Simulation summary

HfNi6Pd4ZnAl8 (space group I-4) | r2SCAN | compression modulus: 170 GPa
trigonal Hf₁₂N₁₃ (space group P31m) | r2SCAN | compression modulus: 252 GPa
VNiRh (space group Imm2) | r2SCAN | compression modulus: 241 GPa
trigonal Al₂Cd₂LiNaF₁₂ (space group P321) | r²SCAN+rVV10 | compression modulus: 76 GPa
tetragonal Zn₃Be₄PdNi₅ (space group I4mm) | r2SCAN | compression modulus: 173 GPa
hexagonal Hf₂N₂Po (space group P6₃/mmc) | r2SCAN | compression modulus: 136 GPa
Nb5V7O30 (space group P2) | r²SCAN+rVV10 | compression modulus: 48 GPa
TiNb2B4 (space group Immm) | r2SCAN | compression modulus: 269 GPa
monoclinic Sc₃TlS₅ (space group P2₁/m) | r²SCAN+rVV10 | compression modulus: 42 GPa
tetragonal GaKGeSe₄ (space group I4̄) | r²SCAN+rVV10 | compression modulus: 22 GPa
tetragonal Zn₃Ba₅O (space group P4/nmm) | r²SCAN+rVV10 | compression modulus: 23 GPa
orthorhombic BiPbRh (space group Fmmm) | r2SCAN | compression modulus: 93 GPa
CoTe (space group P63/mmc) | r2SCAN | compression modulus: 81 GPa
monoclinic BaAs₂ (space group P2₁/c) | r²SCAN+rVV10 | compression modulus: 37 GPa
rhombohedral Zr₆FeBr₁₂ (space group R3̄) | r²SCAN+rVV10 | compression modulus: 30 GPa
Co2ZnGa4Ge (space group P2) | r²SCAN+rVV10 | compression modulus: 117 GPa
trigonal GaTi₆C₅Sb (space group P3m1) | r2SCAN | compression modulus: 182 GPa
monoclinic Hf₃Pb₇O₂₀ (space group P2/c) | r2SCAN | compression modulus: 145 GPa
orthorhombic RhFe₂BO₆ (space group Pna2₁) | r²SCAN+U | compression modulus: 208 GPa
TiMoAl2Si2 (space group Amm2) | r2SCAN | compression modulus: 151 GPa
tetragonal ReMo₂Si₆ (space group I4/mmm) | r2SCAN | compression modulus: 227 GPa
triclinic Rh₂Ni₁₇O₂₀ (space group P1̄) | r2SCAN | compression modulus: 207 GPa
triclinic PbRbCsS₃ (space group P1̄) | r2SCAN | compression modulus: 15 GPa
trigonal Hf₈PdGe₄Te₈ (space group P3m1) | r2SCAN | compression modulus: 49 GPa